formula & case & theory & remark & quadrupole coupling eQVzz/h of ⁴⁷Ti [MHz] \\
\hline
rutile (TiO2) & Tc-on-Ti substitution (Tc_Ti), charge -1, spin 1, about D2h symmetry, nucleus: Ti with 6 O at 1.93 to 1.99 Å, 3.58 Å from the atom with the most spin, mean of 4 alike & r2SCAN on HSE06 geometries & not checked against measurements & -19.7 \\